formula & space group & theory & remark & ΔE$_{mix}$ vs. P4/mmm Sr$_{2}$TiSnO$_{6}$ and P4/mmm Ca$_{2}$TiSnO$_{6}$ [meV per atom] \\
\hline
SnTiCaSrO$_{6}$ & Pmmm & DFT (LDA) & doubtful: it includes the strain energy of another functional's geometry & 0.914 \\